We ran MACE-MPA-0 (machine-learned potential) on orthorhombic intermetallic Hf2ZnAl (Pmmm) (remark: without LO-TO splitting) and found that its highest phonon wavenumber at q = 0 (without LO–TO splitting) is 271 cm-1.
When VAu3 (Pm-3m) is calculated with HSE06 (remark: without LO-TO splitting), the highest phonon wavenumber at q = 0 (without LO–TO splitting) is 169 cm-1.
When hexagonal intermetallic AuCuIn (P-6m2) is calculated with PET-OMat-S (machine-learned potential) (remark: without LO-TO splitting), the highest phonon wavenumber at q = 0 (without LO–TO splitting) is 170 cm-1.
We ran r²SCAN on Ta2MnFeIr2Al2 (P-4m2) (remark: without LO-TO splitting) and found that its highest phonon wavenumber at q = 0 (without LO–TO splitting) is 348 cm-1.
When cubic cobalt copper antimonide CoCuSb (F-43m) is calculated with PBEsol (remark: without LO-TO splitting), the highest phonon wavenumber at q = 0 (without LO–TO splitting) is 232 cm-1.
We ran PBEsol on WMo8 (I4/mmm) (remark: without LO-TO splitting) and found that its highest phonon wavenumber at q = 0 (without LO–TO splitting) is 260 cm-1.
We ran PBEsol on CaBi2HfO6 (R3) (remark: without LO-TO splitting) and found that its highest phonon wavenumber at q = 0 (without LO–TO splitting) is 646 cm-1.
We ran rVV10 on trigonal InSbS3 (P3m1) (remark: without LO-TO splitting) and found that its highest phonon wavenumber at q = 0 (without LO–TO splitting) is 274 cm-1.